ScHO2 in Cmc21, #36, at 2 GPa by DFT-LDA → mean atomic volume 10 Å³/atom
Pd3Bi2CuSn2 in Pmm2, #25 by MACE-MPA-0 (machine-learned potential) → mean atomic volume 22 Å³/atom